formula & space group & functional & ΔH$_f$ [eV atom⁻¹] \\
\hline
tetragonal Ba$_4$SnP & P4/mmm, no. 123 & LDA & -0.72 \\